Calculations on Cu-site Ag in La3Cu4Al4 (I-42m) (sublattice concentration 1/12) with DFT-PBEsol yield a substitution energy of -0.02 eV.